Calculated properties

Within DFT (r2SCAN), a Ti4CoZn3(110) slab (space group P4/mmm, No. 123) (4.3 Å film) is found to have a density of states within about 0.2 eV of the Fermi energy of 0.711 states/eV per atom, a spin polarization near EF of 15.03 % and a maximum site-projected spin moment of 1.227 μB.

a MnFe2Co(110) slab (space group Pmm2, No. 25) (5.7 Å film) was studied in DFT (r2SCAN), where its density of states within about 0.2 eV of the Fermi energy equals 0.571 states/eV per atom and its maximum site-projected spin moment equals 3.949 μB.

Within DFT (PBEsol), the (110) surface of LaY2In3 (space group P4/mmm) (10.6 Å film) is found to have a density of states within about 0.2 eV of the Fermi energy of 0.719 states/eV per atom.

a SrCu2AsSb(100) slab (space group P4/nmm, No. 129) (6.6 Å film) was studied in r2SCAN+SOC, where its density of states within about 0.2 eV of the Fermi energy equals 0.441 states/eV per atom.

Within vdW-DF2, a slab model of the (110) surface of TiAuZn2 (about 9 Å thick) is found to have a density of states within about 0.2 eV of the Fermi energy of 0.673 states/eV per atom.

Within DFT (r2SCAN), a Sr5Ca2(010) slab (space group C2/m, No. 12) (8.7 Å film) is found to have a density of states within about 0.2 eV of the Fermi energy of 1.212 states/eV per atom.

a ScNi2P2(100) slab (space group I4/mmm, No. 139) (3.7 Å film) was studied in DFT (PBEsol), where its density of states within about 0.2 eV of the Fermi energy equals 0.842 states/eV per atom.

Within DFT (PBEsol), the (100) surface of TbIr2Si2 (space group I4/mmm) (8.1 Å film) is found to have a density of states within about 0.2 eV of the Fermi energy of 1.803 states/eV per atom, a spin polarization near EF of -65.85 % and a maximum site-projected spin moment of 5.869 μB.

The (110) surface of CaAgGa4 (space group C2/m) (10.2 Å film) was studied in r2SCAN+D3(BJ)-ATM (remark: doubtful: the cells may differ in a second way, such as a distortion that only some of them made, so their differences needn't come from the stated change), where its density of states within about 0.2 eV of the Fermi energy equals 0.371 states/eV per atom.

an ordered Hf0.8Ti0.2C(100) slab (space group I4/m, No. 87) (10.8 Å film) was studied in DFT (r2SCAN), where its density of states within about 0.2 eV of the Fermi energy equals 0.177 states/eV per atom.

Within rev-vdW-DF2, the (100) surface of Ba2Cu4Zn5 (space group C2/m) (5.1 Å film) is found to have a density of states within about 0.2 eV of the Fermi energy of 0.600 states/eV per atom.

Within DFT (r2SCAN), the (100) surface of Ti2TaNi2Al5 (space group P4/mbm) (4.3 Å film) is found to have a density of states within about 0.2 eV of the Fermi energy of 0.784 states/eV per atom.

Within DFT (r2SCAN), the (001) surface of Mg4YPt2 (space group P42/mnm) (4.4 Å film) (remark: doubtful) is found to have a density of states within about 0.2 eV of the Fermi energy of 0.712 states/eV per atom.

Within MS0, a VWMoGe6(100) slab (space group Fmm2, No. 42) (4.6 Å film) is found to have a density of states within about 0.2 eV of the Fermi energy of 0.647 states/eV per atom.

A (100) film of Hf4Se (about 8 Å thick, with Sn for the outermost Hf) was studied in N12, where its density of states within about 0.2 eV of the Fermi energy equals 1.023 states/eV per atom.

Within DFT (PBEsol), V5Ru2 (space group C2/m, No. 12) is found to have a density of states within about 0.2 eV of the Fermi energy of 0.654 states/eV per atom, a Hill shear modulus of 111.7 GPa, a Young's modulus E in the Hill approximation of 291.5 GPa, an isotropic Poisson ratio (VRH) of 0.305, a longitudinal wave velocity of the polycrystalline aggregate of 6.887 km s⁻¹ and a transverse acoustic velocity vT in polycrystalline form of 3.650 km s⁻¹.